Simulation summary

formula & symmetry & case & theory & energy relative to the Amm2 ordering with 54% unlike pairs [meV atom⁻¹] \\
\hline
ordered Mg$_{0.375}$Cd$_{0.625}$Te & Amm2, orthorhombic & ordered Amm2 structure with 38% unlike-atom pairs & LDA & -0.632 \\